[Pd(C₂H₄NO₂)₂] (solvent: water) (square planar, singlet, ligand bound by 2 amine N and 2 carboxyl O; ligand, in any protonation state: glycinate) was studied in B3LYP-D4/C-PCM with 12 explicit outer waters, where its avg. d(Pd–O_carboxyl) equals 2.022 Å, its mean palladium–amine nitrogen bond length equals 2.053 Å, its number of solute–H···OH₂ hydrogen bonds to the outer waters equals 3 and its number of hydrogen bonds donated to the solute by outer-shell water molecules equals 6.